With DFT-r2SCAN, we obtain for SrNiPd2In4 (space group R-3m) a number of electrons in occupied 5p states per In atom of 2.2 and an E_F-referenced center of mass of the occupied In 5p partial DOS of -3.02 eV.

Calculations on C18H22CuN4O8 (space group P-1) with r2SCAN+rVV10 yield a number of electrons in occupied 2p states per C atom of 2.5, a C 2p-band center vs. VBM (occupied states) of -5.61 eV, a number of electrons in occupied 2p states per O atom of 4.7 and an O 2p-band center vs. VBM (occupied states) of -3.32 eV.

With DFT-r2SCAN, we obtain for BaCaLaSbO6 (space group P-1) a number of electrons in occupied 5s states per Sb atom of 0.7, a Sb 5s-band center vs. VBM (occupied states) of -6.85 eV, a number of electrons in occupied 5p states per Sb atom of 1.1, a Sb 5p-band center vs. VBM (occupied states) of -3.68 eV, a number of electrons in occupied 2p states per O atom of 5.1 and an O 2p-band center vs. VBM (occupied states) of -1.45 eV.

With DFT-r2SCAN, we obtain for CsCeF5 (space group P21/c) a number of electrons in occupied 5p states per Cs atom of 5.9, a Cs 5p-band center vs. VBM (occupied states) of -4.09 eV, a number of electrons in occupied 5d states per Ce atom of 1.1, a Ce 5d-band center vs. VBM (occupied states) of -2.30 eV, a number of electrons in occupied 4f states per Ce atom of 0.8 and a Ce 4f-band center vs. VBM (occupied states) of -1.19 eV.

With r2SCAN+rVV10, we obtain for C7H5KOS (space group C2/c) a number of electrons in occupied 2p states per O atom of 4.6, an O 2p-band center vs. VBM (occupied states) of -3.54 eV, a number of electrons in occupied 3p states per S atom of 4.5 and a S 3p-band center vs. VBM (occupied states) of -1.04 eV.

With DFT-r2SCAN, we obtain for Ta4GaC2P (space group P-6m2) a number of electrons in occupied 2p states per C atom of 3.3, an E_F-referenced center of mass of the occupied C 2p partial DOS of -5.39 eV, a number of electrons in occupied 3p states per P atom of 3.7 and an E_F-referenced center of mass of the occupied P 3p partial DOS of -4.77 eV.

With r2SCAN+rVV10, we obtain for C7H7Cl2N (space group P21/c) a number of electrons in occupied 3p states per Cl atom of 5.2 and a Cl 3p-band center vs. VBM (occupied states) of -2.04 eV.

With DFT-r2SCAN, we obtain for RbAcPtO3 (space group C2/m) a number of electrons in occupied 5f states per Ac atom of 0.5, an Ac 5f-band center vs. VBM (occupied states) of -3.22 eV, a number of electrons in occupied 2p states per O atom of 4.8 and an O 2p-band center vs. VBM (occupied states) of -3.46 eV.

With DFT-r2SCAN, we obtain for Na4Ga3Ge3O12Cl (space group P-43n) a number of electrons in occupied 4p states per Ge atom of 1.0, a Ge 4p-band center vs. VBM (occupied states) of -3.21 eV, a number of electrons in occupied 2p states per O atom of 5.1, an O 2p-band center vs. VBM (occupied states) of -1.52 eV, a number of electrons in occupied 3p states per Cl atom of 5.8 and a Cl 3p-band center vs. VBM (occupied states) of -0.36 eV.

With DFT-r2SCAN, we obtain for BiRu2O6 (space group P-31m) a number of electrons in occupied 2p states per O atom of 4.9 and an O 2p-band center vs. VBM (occupied states) of -4.29 eV.

With DFT-r2SCAN, we obtain for TmPdGa (space group Pnma) a number of electrons in occupied 4p states per Ga atom of 2.4 and an E_F-referenced center of mass of the occupied Ga 4p partial DOS of -2.61 eV.

Calculations on C2H4ONF (space group P-1) with r2SCAN+rVV10 yield a number of electrons in occupied 2p states per N atom of 4.1, a N 2p-band center vs. VBM (occupied states) of -4.84 eV, a number of electrons in occupied 2p states per F atom of 5.2 and a F 2p-band center vs. VBM (occupied states) of -4.41 eV.